DFT results

Crystal & Case & Method & Remark & Result \\
\hline
one CH$_4$ molecule on suspended single-layer h-BN with a tetravacancy (one N plus its three neighbors) whose 6 edge atoms are substituted with O & at the transition state for permeation & HSE06-D3(BJ) on r2SCAN+rVV10 geometries & - & calculated band gap at Γ for a periodic sheet of 68 atoms 5.86 eV \\
free-standing pristine monolayer 1H-MoSe2 & in a periodic sheet of 81 atoms & HSE06-D3(BJ) on r2SCAN+rVV10 geometries & - & calculated gap between the filled and empty levels at Γ 1.92 eV \\
one Ar atom on free-standing monolayer h-BN with a ten-atom hole (two fused rings) whose 8 rim atoms each carry one H & the relaxed defect's two sides differ, and one is called the upper, at the transition state for passing through & HSE06-D3(BJ) on r2SCAN+rVV10 geometries & - & calculated band gap at Γ for a periodic sheet of 94 atoms 5.63 eV \\
one He atom on free-standing monolayer 1H-WSe2 with two Se vacancies, one in each face and as close as they can be & at the transition state for passing through & r2SCAN+rVV10 & bonds of the sheet break open & calculated band gap at Γ for a periodic sheet of 79 atoms 0.53 eV \\